DFT results

r²SCAN run on tetragonal Ta₄NiRh (space group I422) finished: plasma frequency = 3.01 eV, v_F,rms = 2.69 ×10⁵ m/s, product of resistivity and mean free path = 16.2 ×10⁻¹⁶ Ω m², lowest Drude plasma frequency = 2.87 eV, maximum plasma frequency = 3.26 eV, product of resistivity and electron mean free path along the most favourable axis = 15.1 ×10⁻¹⁶ Ω m²
r2SCAN+U run on monoclinic K₂FeF₆ (space group C2/m) finished: potassium electric field gradient (V_zz) = -0.40 ×10²¹ V/m², asymmetry parameter η of the K EFG tensor = 0.24, abs(C_Q) for K = 0.588 MHz, highest nuclear quadrupole resonance frequency of potassium = 0.297 MHz, iron electric field gradient (V_zz) = -7.71 ×10²¹ V/m², asymmetry parameter η of the Fe EFG tensor = 0.17
r2SCAN+U+rVV10 run on monoclinic CdVBr₄ (space group C2/m) finished: mean atomic volume = 27.3 A^3/atom
r²SCAN run on tetragonal FeRh₂Cu (space group P4/mmm) finished: volume dependence of the magnetic moment, ∂ln m/∂ln V = 0.60, K = 207 GPa
r²SCAN run on orthorhombic CaNiSb (space group Pnma) finished: average Ca Bader charge = 1.35 e, average Ni Bader charge = -0.48 e, average Sb Bader charge = -0.88 e
r²SCAN run on Mn3Fe (space group I4/mmm) finished: ε_1 at 633 nm = 0.64, imaginary part of the dielectric function at 633 nm = 26
r²SCAN run on La2Pt4Ga3Sn (space group P-4m2) finished: plasma frequency = 4.33 eV, v_F,rms = 5.44 ×10⁵ m/s, product of resistivity and mean free path = 14.9 ×10⁻¹⁶ Ω m², lowest Drude plasma frequency = 2.78 eV, maximum plasma frequency = 4.92 eV, product of resistivity and electron mean free path along the most favourable axis = 11.5 ×10⁻¹⁶ Ω m²
r2SCAN+rVV10 run on monoclinic C₁₀H₁₅Br₂Cl₃O (space group P2₁) finished: stiffness matrix element C44 = 5.2 GPa, stiffness matrix element C55 = 4.8 GPa, stiffness matrix element C66 = 4.2 GPa, stiffness matrix element C15 = 0.8 GPa, stiffness matrix element C25 = 0.5 GPa, stiffness matrix element C35 = 3.0 GPa